SrZrSi2O7 (C2), +2% biaxial strain in the (001) plane, other dimensions held by r²SCAN => minimum optical phonon frequency ω_min at the Γ point (imaginary modes negative) 47.69 cm^-1, average high-frequency dielectric constant 3.184, n_avg (long-wavelength limit, mean over directions) 1.784
Si4C3Ge (Pmm2), at 3 GPa by HSE06 => minimum optical phonon frequency ω_min at the Γ point (imaginary modes negative) 140.6 cm^-1
CaAuSb (P63mc) by r²SCAN => minimum optical phonon frequency ω_min at the Γ point (imaginary modes negative) 46.13 cm^-1
Mg2Ga3 (R-3m, #166) by GGA-PBEsol => minimum optical phonon frequency ω_min at the Γ point (imaginary modes negative) 63.70 cm^-1
MnPdNi10 (C2/m) by GGA-PBEsol => minimum optical phonon frequency ω_min at the Γ point (imaginary modes negative) 118.6 cm^-1
Zr4PdZn (Cmmm, #65) by HSE06 => minimum optical phonon frequency ω_min at the Γ point (imaginary modes negative) 34.36 cm^-1
K5AuO2Te (P4/mmm, #123) by BLYP => minimum optical phonon frequency ω_min at the Γ point (imaginary modes negative) 56.31 cm^-1
NbAu2 (P6/mmm, #191) by r²SCAN => minimum optical phonon frequency ω_min at the Γ point (imaginary modes negative) 57.96 cm^-1
LiHfPtIn (F-43m) by GGA-PBEsol => minimum optical phonon frequency ω_min at the Γ point (imaginary modes negative) 138.8 cm^-1, average high-frequency dielectric constant 16.95, average κ_L at 300 K 10.72 W m-1 K-1, direction-averaged lattice contribution to the thermal conductivity at 300 K with every element isotopically pure 10.88 W m-1 K-1, n_avg (long-wavelength limit, mean over directions) 4.117, double refraction (n_e − n_o) 0.000
Cu2ZnSnS3Se (P1, #1) by GGA-PBEsol => minimum optical phonon frequency ω_min at the Γ point (imaginary modes negative) 69.42 cm^-1
In2Te5 (I4/m, #87) by HSE06 => minimum optical phonon frequency ω_min at the Γ point (imaginary modes negative) 45.48 cm^-1
ε1-Cu3Ge (Pmmn), -0.75% biaxial strain in the (001) plane by r²SCAN => minimum optical phonon frequency ω_min at the Γ point (imaginary modes negative) 100.2 cm^-1